{"compound": "hexagonal Ti2Mo2Rh2C2N", "space_group": "P63mc, #186", "method": "r²SCAN", "ΔE_f [eV/atom]": -0.68}